With DFT-HSE06, we obtain for the (11-20) facet of Na2 O6 Te1 Ti1 (space group R-3) (8.1 Å thick) an E_surf of 1.07 J/m^2. With DFT-PBEsol, we obtain for the (101) facet of Al1 Ga1 Se4 Sr1 (space group P4/nbm) (7.2 Å thick) an E_surf of 0.63 J/m^2. With DFT-PBEsol, we obtain for the (101) facet of Mg5 Pt3 (space group I4/mcm) (7.0 Å thick) an E_surf of 1.19 J/m^2. Calculations on the (0001) facet of Ru3 Ta1 (space group P6_3/mmc) (4.3 Å thick) with r2SCAN+D3(BJ)-ATM yield an E_surf of 2.65 J/m^2. Calculations on the (11-20) facet of Ca2 Cl1 N1 (space group P6_3/mmc) (3.6 Å thick) with DFT-PBEsol yield an E_surf of 0.73 J/m^2. Calculations on the (101) facet of Cu1 Sr2 (space group I4/mcm) (5.1 Å thick) with DFT-r2SCAN yield an E_surf of 0.40 J/m^2. With vdW-DF, we obtain for the (100) facet of ordered Ba0.75Sr0.25 (space group C2/m) (9.2 Å thick) (remark: doubtful: it includes the strain energy of another functional's geometry) an E_surf of 0.50 J/m^2. Calculations on the (10-10) facet of Au1 In1 (space group P6_3/mmc) (7.4 Å thick) with r2SCAN+SOC (remark: doubtful: it includes the strain energy of another functional's geometry) yield an E_surf of 0.69 J/m^2. With DFT-PBEsol, we obtain for the (100) facet of Cd3 Mg2 S1 Te4 (space group Imm2) (9.0 Å thick) an E_surf of 0.30 J/m^2. With DFT-PBEsol, we obtain for the (100) facet of Cu1 O6 Ru1 Sr2 (space group I4/m) (5.2 Å thick) an E_surf of 0.64 J/m^2. With optB86b-vdW, we obtain for the (11-20) surface of CdSnAsSb (space group R3m) (8.9 Å film) (remark: doubtful: it includes the strain energy of another functional's geometry) an E_surf of 0.55 J/m^2. With HISS, we obtain for the (11-20) facet of Ru4 V3 Zn1 (space group R-3m) (4.2 Å thick) (remark: doubtful: it includes the strain energy of another functional's geometry) an E_surf of 2.88 J/m^2. Calculations on the (001) surface of Ca5Pd2 (space group C2/c) (3.8 Å film) with DFT-HSE06 (remark: doubtful: it includes the strain energy of another functional's geometry) yield an E_surf of 0.61 J/m^2. With DFT-PBEsol, we obtain for the (100) facet of Se3 Si1 Y4 (space group I4/mmm) (14.3 Å thick) an E_surf of 0.70 J/m^2. Calculations on the (110) facet of Te4 Ti1 (space group P4/mcc) (13.7 Å thick) with WC (remark: doubtful: it includes the strain energy of another functional's geometry) yield an E_surf of 0.29 J/m^2. Calculations on the (11-20) facet of Cr1 Cs1 Se2 (space group R-3m) (5.8 Å thick) with DFT-HSE06 (remark: doubtful: it includes the strain energy of another functional's geometry) yield an E_surf of 0.39 J/m^2. Calculations on the (100) facet of Fr2 I4 Sn1 (space group I4/mmm) (6.1 Å thick) with MS0 (remark: doubtful: it includes the strain energy of another functional's geometry) yield an E_surf of 0.06 J/m^2. Calculations on the (100) facet of As1 Sc3 Te1 (space group P2_1/m) (19.2 Å thick) with DFT-r2SCAN yield an E_surf of 0.99 J/m^2. With DFT-r2SCAN, we obtain for the (110) surface of RuNi4 (space group I4/m) (4.0 Å film) an E_surf of 2.74 J/m^2. Calculations on the (10-11) surface of Fe4Ni (space group R-3m) (4.2 Å film) with DFT (LDA) (remark: doubtful: it includes the strain energy of another functional's geometry) yield an E_surf of 2.99 J/m^2. With N12-SX, we obtain for the (110) facet of Ra1 Te1 (space group Fm-3m) (12.6 Å thick) (remark: doubtful: it includes the strain energy of another functional's geometry) an E_surf of 0.50 J/m^2. Calculations on the (10-10) facet of Nb1 W2 (space group P-3m1) (7.8 Å thick) with DFT-HSE06 (remark: doubtful: it includes the strain energy of another functional's geometry) yield an E_surf of 3.57 J/m^2. With PET-OMat-S (machine-learned potential), we obtain for the (010) facet of Ag1 As3 Sn2 (space group Cc) (12.8 Å thick) an E_surf of 0.41 J/m^2. Calculations on the (010) facet of Cu1 Ga2 Pd3 (space group Ibam) (19.7 Å thick) with HSE12s (remark: doubtful: it includes the strain energy of another functional's geometry) yield an E_surf of 1.10 J/m^2.